| Crystal | Space group | System | Theory | Remark | Result |
|---|---|---|---|---|---|
| CH3CH2CH2C adsorbed on Al/Cu-terminated η2-CuAl(001) (axes b < c < a) | - | - | RPBE//rev-vdW-DF2 | the same calculation in rev-vdW-DF2 missed its lab check | formation energy with CH4(g) and H2(g) as reference states 4.34 eV |
| monoclinic ZrO2 | - | (Ga_Zr + Cl_O) complex, charge 0, on the O site with 3 Zr at 2.05 to 2.16 Å, atom: Ga with 5 O at 1.89 to 2.10 Å and 1 Cl at 2.31 Å, part of the defect | PBEsol ΔSCF on r2SCAN geometries | such values missed their lab check, which had only other elements | ΔE_B(Ga 2p) relative to Ga_Zr (q = -1) 0.25 eV |
| gaseous W(O)Et4⁺ | - | doublet, rearranged, cation of: tetraethyloxotungsten | ωB97X-D3(BJ) | - | Hirshfeld charge on W 0.70 e; Hirshfeld charge on O -0.24 e; Hirshfeld spin density on W 0.85; Hirshfeld spin density on O -0.03 |
| amorphous indium-zinc oxide (5:1 In:Zn) | - | O atom (bonded to 2 In and 2 Zn at 1.97 to 2.28 Å), quenched, defect-free, sample ID 4 | HSE06 on r2SCAN geometries | such values missed their lab check; a learned potential made the glass; the sign means little, as η is near 1 | ¹⁷O quadrupolar coupling constant C_Q -3.17 MHz |
| NbN | P-6m2, #187 | Zn diffusion via vacancies, substituting for Nb, as a complex with a vacant Nb site | r²SCAN | - | Bader atomic charge of zinc in the transition-state configuration 0.96 e; transition-state zinc magnetic moment 0.03 Bohr magnetons; relaxation volume at the saddle point -2.9 Å3; minimum Zn-N distance at the transition state 2.23 Å; minimum Zn-Nb distance at the transition state 2.79 Å |
| freestanding (110)-oriented rutile TiO2 (P42/mnm) film 6 cation layers thick | - | 2×1 cell, bare, 2 Y on Ti sites and 1 O vacancy per 38 Å² cell, dopants in the outermost cation layer | r2SCAN+rVV10 | not checked against measurements; includes a lasting rearrangement of the host | dopant-induced mean bond-vector change of cation layer 1 (layers counted from the face near the dopants) 1.11 Å; dopant-induced mean bond-vector change of cation layer 2 (layers counted from the face near the dopants) 0.28 Å; dopant-induced mean bond-vector change of cation layer 3 (layers counted from the face near the dopants) 0.10 Å; dopant-induced mean bond-vector change of cation layer 4 (layers counted from the face near the dopants) 0.05 Å; dopant-induced mean bond-vector change of cation layer 5 (layers counted from the face near the dopants) 0.03 Å; dopant-induced mean bond-vector change of cation layer 6 (layers counted from the face near the dopants) 0.01 Å |
| elementary step Ru(cyclo[C(CH2CH3)CCHCHCH])(ads) → Ru(ads) + cyclo[C(CH2CH3)CCHCHCH](ads) on the Ru(10-15) surface | - | - | harmonic transition-state theory on rev-vdW-DF2 | this method missed its lab check on barriers; an adsorbate's ring lies on the surface, and has nearly left its metal; no saddle, and the path may rise further | lg(k_fwd/s⁻¹) at 200 °C 5.2; lg(k_fwd/s⁻¹) at 300 °C 6.6; lg(k_fwd/s⁻¹) at 400 °C 7.6 |
| reaction HCl* → Cl* + H* on Al-terminated γ-TiAl(110) precovered with 11.0 Cl per nm² | - | slab cell with a surface area of 1.37 nm² | harmonic transition-state theory on rev-vdW-DF2 | this method missed its lab check on clean surfaces' barriers; the surface itself rearranges; the layer rearranges into a lower form than its reference; the layer has a lower arrangement that the search missed; counts from the reactant's rearranged layer; the top may be too high, as its layer is in a higher form than the reactant's; may include a further rebuilding of the surface; the layer is metastable | lg(k_fwd/s⁻¹) at 200 °C -10.4; lg(k_fwd/s⁻¹) at 300 °C -6.7; lg(k_fwd/s⁻¹) at 400 °C -4.0 |
| low-cristobalite SiO2(101) carrying 4.9 non-geminal silanols per nm², with 2.5 HCl per nm² added | - | one impact of a neutral 25 eV Ar atom, incident along the normal, on a line that passes 1.64 Å from O 0.3 Å below the top and 1.97 Å from H at the top, slab at 0 K | r2SCAN molecular dynamics | not checked against measurements; the total energy wasn't well conserved; one trajectory, not a mean | outgoing kinetic energy of the scattered argon projectile 0.62 eV; Ar energy retention on reflection 2.5 % |
| amorphous Al2O3 on an amorphous SiO2 substrate | - | O atom (bonded to 1 H at 0.99 Å and 2 Al at 1.82 to 1.83 Å; bonded to the added H; 4.6 Å into the amorphous Al2O3 from the interface) at an O vacancy with added 2 H (charge +2; 3.0 Å into the amorphous Al2O3 from the interface) in a stack | HSE06 ΔSCF | atoms' shifts narrowly missed their lab check; one small model of the interface | O 1s chemical shift relative to the same atom in the absence of the defect 4.63 eV |
| zinc-blende ZnS | F-43m, #216 | (H_i + Ag_Zn) complex, charge 0, C3v symmetry, local vibrational mode: the 3rd highest of 4, mostly of atoms other than the defect's H, 2-fold degenerate, in a phonon gap | HSE06 at r2SCAN's lattice | its lab check passed, but had no case like this | harmonic wavenumber for a supercell of 64 lattice sites with single-k-point sampling 261 1/cm |
| H loss from Ta(CH3O)2(NH3)* to give Ta(CH3O)2(NH2)* and H* on the N-terminated (10-11) facet of epsilon-TaN | - | - | RPBE//rev-vdW-DF2 | - | activation barrier relative to the adsorbed reactant 0.73 eV |
| hafnon (HfSiO4) | - | (Ti_Hf + P_Si) complex, charge 0, spin 1/2, about C2v symmetry, nucleus: Hf with 8 O at 2.11 to 2.27 Å, 3.71 Å from the atom with the most spin, mean of 2 alike | DD-PBE0 on HSE06 geometries | - | ∫(ρ↑ − ρ↓) dV over the atom's Voronoi cell 0.003 electrons |
| amorphous indium-gallium oxide (1:1 In:Ga) | - | In atom (bonded to 6 O; 3.92 Å from the defect) at interstitial H (charge -1; as H on metal; nearest metals Ga at 1.5 Å, Ga at 1.7 Å, Ga at 2.9 Å, In at 3.0 Å and In at 3.3 Å) | HSE06 on r2SCAN geometries | such values missed their lab check, which had only other elements; a learned potential made the glass; usually not the lowest form at this charge | indium-115 quadrupolar coupling C_Q 163 MHz |
| substitutional hydrogen on an oxygen site, H_O, in amorphous indium silicon zinc oxide (In:Si:Zn = 3:1:2) | - | - | DD-PBE0 | a learned potential made the glass; not checked against measurements | σ of the lowest single-hop energy barrier over sites, metal-bound H → hydroxyl, charge +1 0.31 eV; standard deviation among sites of the lowest barrier to a single H jump between cations, q = +1 0.60 eV |
| Nb_6 cluster on the bare TiN(111) surface with Ti as the outermost layer | - | lowest-lying isomer found, unreacted with the support | PBEsol | the same calculation in r2SCAN+rVV10 missed its lab check; includes a change of the slab's own moment; a larger cell may hold a lower, longer shape; the slab's magnetism may be an artefact | binding energy per atom relative to isolated adatoms (positive = bound) 1.10 eV; energy cost of splitting off one atom as an isolated adatom 1.39 eV |